Relaxed structures from a DFT study of these cases, among others:
- the reaction HCl(g) → HCl(surface, split or whole) on hydroxylated monoclinic HfO2(001), with 7.6 bridging OH per nm², after adsorbing 0.9 HCl per nm²
- the removal of one surface atom as H2O(g) on hydroxylated monoclinic HfO2(001), with 7.6 bridging OH per nm², after adsorbing 0.9 HCl per nm²
- the reaction HCl(g) → HCl(surface, split or whole) on hydroxylated monoclinic HfO2(001), with 7.6 bridging OH per nm², after adsorbing 1.9 HCl per nm²
- the removal of one surface atom as H2O(g) on hydroxylated monoclinic HfO2(001), with 7.6 bridging OH per nm², after adsorbing 1.9 HCl per nm²
- the reaction HCl(g) → HCl(surface, split or whole) on hydroxylated monoclinic HfO2(001), with 7.6 bridging OH per nm², after adsorbing 3.8 HCl per nm²
- the removal of one surface atom as H2O(g) on hydroxylated monoclinic HfO2(001), with 7.6 bridging OH per nm², after adsorbing 3.8 HCl per nm²
- the reaction HCl(g) → HCl(surface, split or whole) on hydroxylated monoclinic HfO2(001), with 7.6 bridging OH per nm², after adsorbing 5.7 HCl per nm²
- the removal of one surface atom as HfCl4(g) on hydroxylated monoclinic HfO2(001), with 7.6 bridging OH per nm², after adsorbing 5.7 HCl per nm²

They can include metastable forms and reference structures, such as a clean host or a free molecule. Learned potentials proposed many of the starting structures, and made any amorphous part.

The starting surface (H16Hf32O72), relaxed in r2SCAN+rVV10 with the first 36 atoms held:
120
Lattice="10.179 0 0 0 10.3684 0 0 0 31" pbc="T T F"
H 3.292 1.962 2
H 8.381 1.962 2.001
H 3.289 7.146 2
H 8.379 7.145 2
O 3.831 1.323 2.473
O 8.92 1.323 2.473
O 3.829 6.508 2.472
O 8.919 6.507 2.472
H 0.565 0.193 2.641
H 5.654 0.192 2.641
H 0.564 5.377 2.64
H 5.653 5.374 2.643
O 4.339 3.886 2.775
O 9.429 3.885 2.775
O 4.34 9.069 2.774
O 9.429 9.069 2.774
O 1.188 0.791 3.1
O 6.277 0.791 3.099
O 1.187 5.975 3.099
O 6.276 5.973 3.1
Hf 2.993 4.966 3.691
Hf 8.083 4.966 3.691
Hf 2.994 10.15 3.691
Hf 8.083 10.15 3.691
Hf 5.069 2.405 3.925
Hf 10.159 2.406 3.925
Hf 5.069 7.59 3.924
Hf 10.158 7.59 3.924
O 1.733 3.438 4.218
O 6.823 3.437 4.218
O 1.733 8.621 4.218
O 6.823 8.621 4.218
O 3.591 1.225 5.029
O 8.681 1.225 5.029
O 3.591 6.409 5.028
O 8.681 6.409 5.028
O 4.033 3.887 5.312
O 9.122 3.887 5.311
O 4.032 9.071 5.311
O 9.122 9.071 5.311
O 0.814 1.644 5.836
O 5.904 1.643 5.836
O 0.815 6.827 5.835
O 5.904 6.828 5.836
Hf 2.463 2.77 6.204
Hf 7.552 2.77 6.204
Hf 2.462 7.954 6.203
Hf 7.552 7.954 6.203
Hf 4.699 0.216 6.655
Hf 9.789 0.216 6.655
Hf 4.7 5.4 6.654
Hf 9.789 5.4 6.654
O 1.299 4.259 6.946
O 6.389 4.259 6.946
O 1.299 9.444 6.946
O 6.389 9.444 6.946
O 3.131 1.326 7.598
O 8.221 1.326 7.598
O 3.132 6.511 7.597
O 8.221 6.511 7.597
O 3.622 3.838 7.877
O 8.712 3.838 7.877
O 3.622 9.023 7.877
O 8.711 9.022 7.876
O 0.362 0.903 8.534
O 5.452 0.903 8.534
O 0.362 6.087 8.534
O 5.452 6.087 8.534
Hf 2.057 4.949 8.82
Hf 7.146 4.949 8.82
Hf 2.057 10.134 8.821
Hf 7.146 10.134 8.82
Hf 4.29 2.401 9.272
Hf 9.379 2.401 9.272
Hf 4.29 7.585 9.272
Hf 9.379 7.585 9.272
O 0.861 3.509 9.625
O 5.951 3.508 9.624
O 0.861 8.693 9.625
O 5.951 8.692 9.624
O 2.715 1.281 10.172
O 7.804 1.281 10.172
O 2.715 6.465 10.171
O 7.805 6.465 10.171
O 3.173 3.946 10.439
O 8.262 3.946 10.439
O 3.173 9.13 10.439
O 8.262 9.13 10.439
O 5.004 1.757 11.271
O 10.093 1.757 11.271
O 5.004 6.941 11.27
O 10.094 6.941 11.27
Hf 1.681 2.76 11.544
Hf 6.771 2.76 11.544
Hf 1.681 7.944 11.544
Hf 6.771 7.944 11.543
Hf 3.748 0.215 11.791
Hf 8.838 0.215 11.791
Hf 3.749 5.399 11.791
Hf 8.839 5.399 11.79
O 0.484 4.398 12.335
O 5.574 4.399 12.335
O 0.483 9.582 12.336
O 5.573 9.582 12.335
O 2.406 1.298 12.72
O 7.496 1.298 12.72
O 2.406 6.482 12.72
O 7.495 6.481 12.719
H 1.103 4.998 12.799
H 6.193 5.001 12.796
H 1.101 10.181 12.8
H 6.191 10.183 12.798
O 2.918 3.853 12.997
O 8.008 3.853 12.996
O 2.917 9.037 12.997
O 8.007 9.037 12.996
H 3.445 3.208 13.474
H 8.536 3.208 13.473
H 3.445 8.392 13.473
H 8.534 8.391 13.473

The surface at one coverage (ClH17Hf32O72), relaxed in r2SCAN+rVV10 with the first 36 atoms held:
122
Lattice="10.179 0 0 0 10.3684 0 0 0 31" pbc="T T F"
H 3.292 1.962 2
H 8.381 1.962 2.001
H 3.289 7.146 2
H 8.379 7.145 2
O 3.831 1.323 2.473
O 8.92 1.323 2.473
O 3.829 6.508 2.472
O 8.919 6.507 2.472
H 0.565 0.193 2.641
H 5.654 0.192 2.641
H 0.564 5.377 2.64
H 5.653 5.374 2.643
O 4.339 3.886 2.775
O 9.429 3.885 2.775
O 4.34 9.069 2.774
O 9.429 9.069 2.774
O 1.188 0.791 3.1
O 6.277 0.791 3.099
O 1.187 5.975 3.099
O 6.276 5.973 3.1
Hf 2.993 4.966 3.691
Hf 8.083 4.966 3.691
Hf 2.994 10.15 3.691
Hf 8.083 10.15 3.691
Hf 5.069 2.405 3.925
Hf 10.159 2.406 3.925
Hf 5.069 7.59 3.924
Hf 10.158 7.59 3.924
O 1.733 3.438 4.218
O 6.823 3.437 4.218
O 1.733 8.621 4.218
O 6.823 8.621 4.218
O 3.591 1.225 5.029
O 8.681 1.225 5.029
O 3.591 6.409 5.028
O 8.681 6.409 5.028
O 4.035 3.885 5.306
O 9.124 3.887 5.306
O 4.038 9.071 5.307
O 9.12 9.069 5.314
O 5.902 1.649 5.841
O 0.81 1.651 5.839
O 0.812 6.835 5.838
O 5.898 6.836 5.842
Hf 2.463 2.772 6.199
Hf 7.553 2.776 6.202
Hf 2.464 7.958 6.199
Hf 7.547 7.962 6.207
Hf 4.702 5.392 6.649
Hf 4.712 0.209 6.656
Hf 9.792 0.212 6.65
Hf 9.786 5.402 6.652
O 1.303 4.276 6.924
O 6.398 4.273 6.93
O 1.309 9.458 6.923
O 6.404 9.456 6.947
O 3.131 1.321 7.602
O 8.216 1.328 7.611
O 3.134 6.511 7.598
O 8.212 6.518 7.607
O 3.614 3.832 7.864
O 8.712 3.839 7.863
O 3.629 9.019 7.865
O 8.714 9.028 7.892
O 0.36 0.887 8.521
O 5.451 0.881 8.543
O 0.348 6.079 8.534
O 5.449 6.069 8.533
Hf 2.055 4.96 8.799
Hf 7.159 4.963 8.817
Hf 2.059 10.139 8.813
Hf 7.174 10.156 8.848
Hf 4.254 2.363 9.264
Hf 9.365 2.376 9.261
Hf 4.3 7.571 9.252
Hf 9.343 7.575 9.285
O 0.876 3.493 9.579
O 5.94 3.498 9.583
O 0.887 8.642 9.576
O 5.991 8.666 9.598
O 2.706 1.235 10.194
O 7.812 1.286 10.221
O 2.731 6.446 10.179
O 7.809 6.456 10.207
O 3.172 3.931 10.42
O 8.262 3.952 10.407
O 3.198 9.096 10.403
O 8.295 9.164 10.491
O 4.964 1.743 11.224
O 10.107 1.745 11.188
O 10.109 6.905 11.246
O 4.997 6.942 11.253
Hf 1.676 7.922 11.425
Hf 1.579 2.908 11.53
Hf 6.656 2.878 11.511
Hf 6.711 8.058 11.538
Hf 3.826 0.122 11.756
Hf 3.891 5.292 11.75
Hf 8.927 5.303 11.779
Hf 8.873 0.283 11.887
O 0.508 9.519 12.093
O 0.47 4.392 12.19
O 5.568 4.382 12.233
O 5.51 9.543 12.226
H 6.504 0.497 12.709
O 7.177 1.227 12.74
O 2.491 1.355 12.807
O 2.411 6.436 12.797
O 7.399 6.413 12.803
O 8.055 3.746 12.945
H 6.723 5.713 12.934
O 8.052 8.983 12.944
O 2.925 3.896 13.015
O 2.823 9.011 12.969
H 0.836 9.785 12.965
H 1.775 5.747 13.068
H 3.489 3.234 13.424
H 8.579 3.148 13.497
H 3.34 8.408 13.509
H 1.94 1.115 13.569
H 7.918 8.962 13.894
Cl 9.847 1.074 14.181

The surface at one coverage (ClH17Hf32O72), relaxed in r2SCAN+rVV10 with the first 36 atoms held:
122
Lattice="10.179 0 0 0 10.3684 0 0 0 31" pbc="T T F"
H 3.292 1.962 2
H 8.381 1.962 2.001
H 3.289 7.146 2
H 8.379 7.145 2
O 3.831 1.323 2.473
O 8.92 1.323 2.473
O 3.829 6.508 2.472
O 8.919 6.507 2.472
H 0.565 0.193 2.641
H 5.654 0.192 2.641
H 0.564 5.377 2.64
H 5.653 5.374 2.643
O 4.339 3.886 2.775
O 9.429 3.885 2.775
O 4.34 9.069 2.774
O 9.429 9.069 2.774
O 1.188 0.791 3.1
O 6.277 0.791 3.099
O 1.187 5.975 3.099
O 6.276 5.973 3.1
Hf 2.993 4.966 3.691
Hf 8.083 4.966 3.691
Hf 2.994 10.15 3.691
Hf 8.083 10.15 3.691
Hf 5.069 2.405 3.925
Hf 10.159 2.406 3.925
Hf 5.069 7.59 3.924
Hf 10.158 7.59 3.924
O 1.733 3.438 4.218
O 6.823 3.437 4.218
O 1.733 8.621 4.218
O 6.823 8.621 4.218
O 3.591 1.225 5.029
O 8.681 1.225 5.029
O 3.591 6.409 5.028
O 8.681 6.409 5.028
O 4.034 3.885 5.304
O 9.126 3.888 5.305
O 4.033 9.072 5.307
O 9.13 9.071 5.303
O 0.811 1.654 5.846
O 0.808 6.839 5.847
O 5.889 1.668 5.851
O 5.893 6.848 5.852
Hf 2.465 2.774 6.204
Hf 7.555 2.771 6.199
Hf 2.461 7.962 6.205
Hf 7.553 7.963 6.197
Hf 4.699 0.211 6.649
Hf 9.789 5.395 6.649
Hf 9.805 0.205 6.657
Hf 4.702 5.391 6.651
O 1.31 4.279 6.926
O 6.409 4.285 6.914
O 1.319 9.46 6.943
O 6.418 9.494 6.892
O 3.123 1.326 7.616
O 8.221 1.323 7.607
O 3.124 6.514 7.608
O 8.221 6.513 7.596
O 3.619 3.828 7.86
O 8.712 3.829 7.864
O 3.632 9.024 7.87
O 8.722 9.016 7.853
O 5.431 0.859 8.549
O 5.42 6.027 8.543
O 0.351 6.061 8.548
O 0.354 0.869 8.554
Hf 2.065 4.956 8.804
Hf 7.157 4.966 8.804
Hf 7.144 10.131 8.8
Hf 2.092 10.156 8.851
Hf 4.271 2.373 9.275
Hf 9.345 2.366 9.259
Hf 4.281 7.573 9.255
Hf 9.375 7.58 9.252
O 6.051 8.539 9.453
O 0.871 3.464 9.565
O 5.971 3.491 9.575
O 0.903 8.659 9.594
O 2.73 1.264 10.244
O 7.78 1.251 10.195
O 7.853 6.434 10.182
O 2.705 6.462 10.205
O 8.273 3.933 10.421
O 3.177 3.959 10.402
O 3.22 9.134 10.439
O 8.299 9.122 10.392
O 10.049 1.734 11.247
O 4.999 1.818 11.219
O 5.006 6.922 11.235
O 10.1 6.982 11.282
Hf 1.591 2.865 11.496
Hf 6.665 2.941 11.531
Hf 1.698 7.969 11.465
Hf 6.727 8.009 11.45
Hf 8.812 0.187 11.74
Hf 8.981 5.321 11.745
Hf 3.856 5.307 11.768
Hf 3.972 0.178 11.871
O 5.679 9.599 11.874
O 0.509 4.393 12.18
O 5.562 4.414 12.217
O 0.46 9.585 12.232
H 1.084 10.285 12.557
O 2.125 1.218 12.754
O 7.499 1.374 12.827
O 2.322 6.384 12.802
O 7.524 6.481 12.799
H 1.645 5.678 12.906
O 2.974 8.921 12.886
O 2.971 3.757 12.965
O 8.034 3.916 13.005
O 8.001 9.044 12.963
H 6.898 5.812 13.124
H 6.833 0.902 13.36
H 3.63 3.168 13.362
H 8.551 3.258 13.475
H 8.545 8.427 13.457
H 2.354 1.38 13.678
H 2.989 8.725 13.824
Cl 4.642 0.983 14.231

The surface at one coverage (Cl2H18Hf32O72), relaxed in r2SCAN+rVV10 with the first 36 atoms held:
124
Lattice="10.179 0 0 0 10.3684 0 0 0 31" pbc="T T F"
H 3.292 1.962 2
H 8.381 1.962 2.001
H 3.289 7.146 2
H 8.379 7.145 2
O 3.831 1.323 2.473
O 8.92 1.323 2.473
O 3.829 6.508 2.472
O 8.919 6.507 2.472
H 0.565 0.193 2.641
H 5.654 0.192 2.641
H 0.564 5.377 2.64
H 5.653 5.374 2.643
O 4.339 3.886 2.775
O 9.429 3.885 2.775
O 4.34 9.069 2.774
O 9.429 9.069 2.774
O 1.188 0.791 3.1
O 6.277 0.791 3.099
O 1.187 5.975 3.099
O 6.276 5.973 3.1
Hf 2.993 4.966 3.691
Hf 8.083 4.966 3.691
Hf 2.994 10.15 3.691
Hf 8.083 10.15 3.691
Hf 5.069 2.405 3.925
Hf 10.159 2.406 3.925
Hf 5.069 7.59 3.924
Hf 10.158 7.59 3.924
O 1.733 3.438 4.218
O 6.823 3.437 4.218
O 1.733 8.621 4.218
O 6.823 8.621 4.218
O 3.591 1.225 5.029
O 8.681 1.225 5.029
O 3.591 6.409 5.028
O 8.681 6.409 5.028
O 4.036 3.886 5.302
O 9.125 3.886 5.302
O 4.036 9.071 5.308
O 9.126 9.071 5.308
O 0.808 1.657 5.846
O 5.897 1.656 5.846
O 0.807 6.842 5.844
O 5.896 6.842 5.844
Hf 2.466 2.772 6.198
Hf 7.556 2.772 6.198
Hf 2.461 7.963 6.202
Hf 7.55 7.963 6.202
Hf 4.698 5.396 6.646
Hf 9.787 5.396 6.646
Hf 4.711 0.207 6.655
Hf 9.801 0.207 6.655
O 1.311 4.282 6.913
O 6.4 4.282 6.913
O 1.323 9.469 6.927
O 6.412 9.469 6.927
O 3.125 1.321 7.617
O 8.214 1.321 7.617
O 3.126 6.516 7.603
O 8.216 6.516 7.603
O 3.615 3.83 7.851
O 8.705 3.83 7.851
O 3.634 9.023 7.873
O 8.723 9.023 7.873
O 0.353 0.865 8.544
O 5.443 0.865 8.544
O 0.345 6.058 8.535
O 5.434 6.058 8.535
Hf 2.063 4.961 8.79
Hf 7.152 4.961 8.79
Hf 2.077 10.141 8.84
Hf 7.167 10.141 8.84
Hf 4.253 2.359 9.259
Hf 9.342 2.359 9.259
Hf 4.29 7.584 9.262
Hf 9.38 7.584 9.262
O 0.94 8.599 9.541
O 6.029 8.599 9.541
O 0.857 3.489 9.554
O 5.947 3.489 9.554
O 2.684 1.261 10.237
O 7.774 1.261 10.237
O 2.735 6.451 10.192
O 7.825 6.451 10.192
O 3.167 3.952 10.392
O 8.257 3.952 10.392
O 3.229 9.141 10.446
O 8.319 9.141 10.446
O 4.96 1.765 11.184
O 10.05 1.765 11.184
O 5.015 6.928 11.25
O 10.104 6.928 11.25
Hf 1.702 7.919 11.443
Hf 6.791 7.919 11.443
Hf 1.558 2.9 11.489
Hf 6.647 2.9 11.489
Hf 3.871 5.285 11.761
Hf 8.96 5.285 11.761
Hf 3.789 0.242 11.87
Hf 8.879 0.242 11.87
O 0.509 9.545 12.055
O 5.598 9.545 12.055
O 0.491 4.398 12.211
O 5.581 4.398 12.211
H 1.047 10.157 12.596
H 6.137 10.157 12.596
O 2.11 1.247 12.71
O 7.2 1.247 12.71
O 2.347 6.365 12.792
O 7.436 6.365 12.792
H 1.675 5.667 12.949
H 6.764 5.667 12.949
O 2.914 8.926 12.884
O 8.003 8.926 12.884
O 2.974 3.762 12.951
O 8.064 3.762 12.951
H 3.574 3.155 13.411
H 8.663 3.155 13.411
H 2.142 1.358 13.669
H 7.232 1.358 13.669
H 2.958 8.729 13.822
H 8.047 8.729 13.822
Cl 4.514 0.982 14.234
Cl 9.603 0.982 14.234

The surface at one coverage (Cl4H20Hf32O72), relaxed in r2SCAN+rVV10 with the first 36 atoms held:
128
Lattice="10.179 0 0 0 10.3684 0 0 0 31" pbc="T T F"
H 3.292 1.962 2
H 8.381 1.962 2.001
H 3.289 7.146 2
H 8.379 7.145 2
O 3.831 1.323 2.473
O 8.92 1.323 2.473
O 3.829 6.508 2.472
O 8.919 6.507 2.472
H 0.565 0.193 2.641
H 5.654 0.192 2.641
H 0.564 5.377 2.64
H 5.653 5.374 2.643
O 4.339 3.886 2.775
O 9.429 3.885 2.775
O 4.34 9.069 2.774
O 9.429 9.069 2.774
O 1.188 0.791 3.1
O 6.277 0.791 3.099
O 1.187 5.975 3.099
O 6.276 5.973 3.1
Hf 2.993 4.966 3.691
Hf 8.083 4.966 3.691
Hf 2.994 10.15 3.691
Hf 8.083 10.15 3.691
Hf 5.069 2.405 3.925
Hf 10.159 2.406 3.925
Hf 5.069 7.59 3.924
Hf 10.158 7.59 3.924
O 1.733 3.438 4.218
O 6.823 3.437 4.218
O 1.733 8.621 4.218
O 6.823 8.621 4.218
O 3.591 1.225 5.029
O 8.681 1.225 5.029
O 3.591 6.409 5.028
O 8.681 6.409 5.028
O 4.033 3.882 5.309
O 9.123 3.883 5.309
O 4.033 9.067 5.309
O 9.123 9.067 5.309
O 0.82 1.638 5.824
O 5.91 1.638 5.823
O 0.82 6.822 5.823
O 5.909 6.822 5.823
Hf 2.46 2.774 6.201
Hf 7.549 2.774 6.201
Hf 2.459 7.958 6.2
Hf 7.549 7.958 6.2
Hf 4.706 0.214 6.65
Hf 9.796 0.214 6.65
Hf 4.706 5.399 6.65
Hf 9.796 5.399 6.65
O 1.296 4.255 6.945
O 6.386 4.255 6.945
O 1.296 9.439 6.945
O 6.386 9.439 6.945
O 3.128 1.328 7.615
O 8.218 1.328 7.615
O 3.128 6.513 7.615
O 8.218 6.513 7.615
O 3.614 3.846 7.872
O 8.703 3.846 7.872
O 3.614 9.03 7.872
O 8.703 9.03 7.872
O 0.383 0.925 8.493
O 5.472 0.925 8.493
O 0.383 6.109 8.492
O 5.472 6.109 8.492
Hf 2.067 4.961 8.825
Hf 7.157 4.961 8.825
Hf 2.068 10.145 8.825
Hf 7.157 10.145 8.825
Hf 4.264 2.371 9.262
Hf 9.354 2.371 9.262
Hf 4.264 7.556 9.262
Hf 9.354 7.556 9.262
O 0.842 3.524 9.604
O 5.932 3.524 9.604
O 0.842 8.708 9.604
O 5.932 8.708 9.604
O 2.686 1.277 10.222
O 7.776 1.278 10.222
O 2.687 6.462 10.222
O 7.776 6.462 10.221
O 3.186 3.96 10.449
O 8.275 3.96 10.449
O 3.186 9.144 10.449
O 8.275 9.145 10.449
O 5 1.655 11.129
O 10.09 1.655 11.129
O 5 6.839 11.129
O 10.09 6.839 11.129
Hf 1.639 2.768 11.424
Hf 6.728 2.768 11.424
Hf 1.639 7.952 11.424
Hf 6.728 7.952 11.424
Hf 3.789 0.201 11.911
Hf 8.879 0.201 11.912
Hf 3.789 5.385 11.911
Hf 8.879 5.385 11.911
O 0.375 4.181 12.269
O 5.464 4.181 12.269
O 0.374 9.365 12.269
O 5.464 9.365 12.269
O 2.141 1.172 12.678
O 7.23 1.172 12.677
O 2.141 6.356 12.678
O 7.23 6.356 12.678
O 2.802 3.733 12.964
O 7.892 3.733 12.964
O 2.802 8.917 12.964
O 7.891 8.917 12.964
H 0.774 4.491 13.096
H 5.864 4.492 13.096
H 0.773 9.674 13.097
H 5.862 9.673 13.098
H 3.356 3.178 13.532
H 8.445 3.178 13.532
H 3.356 8.362 13.532
H 8.445 8.362 13.532
H 1.943 1.187 13.624
H 7.031 1.186 13.623
H 1.945 6.372 13.624
H 7.036 6.373 13.625
Cl 4.587 1.04 14.212
Cl 9.677 1.041 14.212
Cl 4.587 6.226 14.211
Cl 9.676 6.226 14.211

The surface at one coverage (Cl6H22Hf32O72), relaxed in r2SCAN+rVV10 with the first 36 atoms held:
132
Lattice="10.179 0 0 0 10.3684 0 0 0 31" pbc="T T F"
H 3.292 1.962 2
H 8.381 1.962 2.001
H 3.289 7.146 2
H 8.379 7.145 2
O 3.831 1.323 2.473
O 8.92 1.323 2.473
O 3.829 6.508 2.472
O 8.919 6.507 2.472
H 0.565 0.193 2.641
H 5.654 0.192 2.641
H 0.564 5.377 2.64
H 5.653 5.374 2.643
O 4.339 3.886 2.775
O 9.429 3.885 2.775
O 4.34 9.069 2.774
O 9.429 9.069 2.774
O 1.188 0.791 3.1
O 6.277 0.791 3.099
O 1.187 5.975 3.099
O 6.276 5.973 3.1
Hf 2.993 4.966 3.691
Hf 8.083 4.966 3.691
Hf 2.994 10.15 3.691
Hf 8.083 10.15 3.691
Hf 5.069 2.405 3.925
Hf 10.159 2.406 3.925
Hf 5.069 7.59 3.924
Hf 10.158 7.59 3.924
O 1.733 3.438 4.218
O 6.823 3.437 4.218
O 1.733 8.621 4.218
O 6.823 8.621 4.218
O 3.591 1.225 5.029
O 8.681 1.225 5.029
O 3.591 6.409 5.028
O 8.681 6.409 5.028
O 4.034 3.882 5.304
O 9.123 3.882 5.318
O 4.034 9.066 5.304
O 9.123 9.067 5.318
O 0.824 1.63 5.816
O 5.902 1.654 5.834
O 0.824 6.814 5.816
O 5.902 6.839 5.834
Hf 2.458 2.774 6.196
Hf 7.548 2.777 6.206
Hf 2.458 7.958 6.196
Hf 7.548 7.961 6.206
Hf 4.713 0.208 6.645
Hf 4.713 5.392 6.645
Hf 9.791 0.223 6.653
Hf 9.791 5.407 6.653
O 6.411 4.281 6.926
O 6.411 9.465 6.926
O 1.286 4.248 6.952
O 1.287 9.432 6.952
O 3.132 1.329 7.611
O 8.22 1.337 7.614
O 3.132 6.514 7.61
O 8.22 6.521 7.614
O 3.614 3.844 7.853
O 8.709 3.86 7.911
O 3.614 9.028 7.853
O 8.709 9.044 7.911
O 5.456 0.879 8.508
O 0.397 0.955 8.481
O 0.398 6.139 8.481
O 5.456 6.063 8.508
Hf 2.07 4.963 8.815
Hf 7.154 4.955 8.846
Hf 2.07 10.148 8.815
Hf 7.154 10.139 8.846
Hf 4.265 2.371 9.24
Hf 4.265 7.556 9.24
Hf 9.358 2.374 9.27
Hf 9.358 7.558 9.27
O 5.987 3.444 9.536
O 5.987 8.628 9.536
O 0.823 3.567 9.632
O 0.823 8.751 9.632
O 2.679 1.272 10.222
O 7.808 1.262 10.204
O 7.808 6.446 10.204
O 2.679 6.456 10.222
O 3.208 3.955 10.411
O 3.208 9.139 10.411
O 8.264 3.929 10.556
O 8.264 9.114 10.556
O 10.133 1.621 11.125
O 4.991 1.684 11.108
O 10.133 6.805 11.124
O 4.99 6.869 11.108
Hf 6.692 2.723 11.423
Hf 1.678 2.799 11.42
Hf 6.692 7.907 11.423
Hf 1.678 7.983 11.42
Hf 3.764 0.223 11.9
Hf 8.97 0.206 11.9
Hf 3.764 5.407 11.9
Hf 8.97 5.39 11.9
O 5.513 4.263 12.087
O 5.513 9.447 12.087
O 0.328 4.095 12.299
O 0.328 9.28 12.299
O 7.29 1.129 12.628
O 7.29 6.313 12.627
O 2.137 1.233 12.736
O 2.137 6.417 12.736
O 2.891 3.746 12.855
O 2.891 8.93 12.855
H 5.801 4.52 12.982
H 5.801 9.705 12.982
H 0.487 3.968 13.294
H 0.487 9.153 13.294
H 7.103 1.143 13.577
Cl 7.856 3.659 13.608
H 7.102 6.327 13.576
Cl 7.856 8.844 13.608
H 2.254 1.44 13.675
H 2.254 6.624 13.675
H 2.594 3.75 13.787
H 2.594 8.934 13.787
O 9.611 0.874 13.964
O 9.611 6.058 13.964
Cl 4.632 0.896 14.183
Cl 4.632 6.08 14.183
H 9.929 1.757 14.277
H 9.928 6.941 14.277
H 10.005 0.202 14.56
H 10.005 5.386 14.56
Cl 0.844 3.428 15.074
Cl 0.844 8.612 15.074

The surface at one coverage (Cl8H24Hf32O72), relaxed in r2SCAN+rVV10 with the first 36 atoms held:
136
Lattice="10.179 0 0 0 10.3684 0 0 0 31" pbc="T T F"
H 3.292 1.962 2
H 8.381 1.962 2.001
H 3.289 7.146 2
H 8.379 7.145 2
O 3.831 1.323 2.473
O 8.92 1.323 2.473
O 3.829 6.508 2.472
O 8.919 6.507 2.472
H 0.565 0.193 2.641
H 5.654 0.192 2.641
H 0.564 5.377 2.64
H 5.653 5.374 2.643
O 4.339 3.886 2.775
O 9.429 3.885 2.775
O 4.34 9.069 2.774
O 9.429 9.069 2.774
O 1.188 0.791 3.1
O 6.277 0.791 3.099
O 1.187 5.975 3.099
O 6.276 5.973 3.1
Hf 2.993 4.966 3.691
Hf 8.083 4.966 3.691
Hf 2.994 10.15 3.691
Hf 8.083 10.15 3.691
Hf 5.069 2.405 3.925
Hf 10.159 2.406 3.925
Hf 5.069 7.59 3.924
Hf 10.158 7.59 3.924
O 1.733 3.438 4.218
O 6.823 3.437 4.218
O 1.733 8.621 4.218
O 6.823 8.621 4.218
O 3.591 1.225 5.029
O 8.681 1.225 5.029
O 3.591 6.409 5.028
O 8.681 6.409 5.028
O 4.038 3.887 5.3
O 9.128 3.888 5.301
O 4.038 9.071 5.3
O 9.127 9.071 5.3
O 0.801 1.668 5.855
O 5.892 1.667 5.851
O 0.801 6.853 5.854
O 5.892 6.851 5.851
Hf 2.465 2.778 6.198
Hf 7.555 2.776 6.197
Hf 2.466 7.961 6.198
Hf 7.555 7.96 6.197
Hf 4.707 0.207 6.65
Hf 9.796 0.205 6.65
Hf 4.706 5.391 6.648
Hf 9.798 5.39 6.652
O 1.331 4.303 6.9
O 6.418 4.299 6.899
O 1.329 9.484 6.9
O 6.418 9.483 6.899
O 3.12 1.327 7.621
O 8.213 1.326 7.618
O 3.122 6.511 7.622
O 8.212 6.51 7.621
O 3.627 3.831 7.846
O 8.715 3.83 7.847
O 3.627 9.015 7.846
O 8.716 9.012 7.849
O 0.337 0.838 8.548
O 5.429 0.847 8.543
O 5.43 6.031 8.54
O 0.336 6.024 8.555
Hf 2.079 4.955 8.811
Hf 7.163 4.954 8.803
Hf 2.076 10.135 8.806
Hf 7.163 10.136 8.804
Hf 9.364 2.376 9.249
Hf 4.265 2.379 9.251
Hf 4.271 7.56 9.253
Hf 9.357 7.56 9.256
O 0.928 3.402 9.473
O 6.008 3.411 9.483
O 0.921 8.588 9.483
O 6.011 8.598 9.487
O 2.682 1.258 10.239
O 7.774 1.257 10.235
O 2.683 6.448 10.245
O 7.771 6.44 10.241
O 3.216 3.968 10.407
O 8.302 3.968 10.405
O 8.301 9.15 10.409
O 3.215 9.153 10.406
O 4.96 1.768 11.185
O 10.046 1.785 11.189
O 4.97 6.956 11.176
O 10.034 6.97 11.21
Hf 1.647 2.784 11.392
Hf 6.732 2.77 11.387
Hf 1.638 7.965 11.397
Hf 6.736 7.962 11.401
Hf 3.788 0.211 11.867
Hf 8.876 0.214 11.866
Hf 3.796 5.412 11.889
Hf 8.868 5.383 11.866
O 0.52 4.424 11.978
O 5.601 4.386 12.016
O 0.519 9.604 11.998
O 5.603 9.586 12.017
H 1.073 5.061 12.493
H 1.068 10.237 12.519
H 6.12 4.957 12.617
H 6.138 10.185 12.583
O 2.102 1.197 12.725
O 7.198 1.201 12.735
O 2.077 6.378 12.73
O 7.229 6.39 12.741
O 2.9 3.718 12.829
O 7.992 3.703 12.824
O 2.905 8.896 12.826
O 7.987 8.913 12.838
H 2.187 1.367 13.675
H 7.332 1.381 13.679
H 2.195 6.545 13.677
H 7.171 6.541 13.696
H 7.881 3.612 13.782
H 2.796 3.663 13.793
H 2.786 8.846 13.788
H 7.913 8.828 13.803
Cl 4.497 6.031 14.223
Cl 4.464 0.772 14.295
Cl 9.588 0.796 14.269
Cl 9.626 5.799 14.341
H 5.679 2.272 15.127
H 0.559 9.631 15.107
H 0.719 4.232 15.226
H 8.499 7.186 15.516
Cl 6.647 2.999 15.642
Cl 1.387 8.731 15.607
Cl 1.631 3.427 15.709
Cl 7.521 7.998 15.838
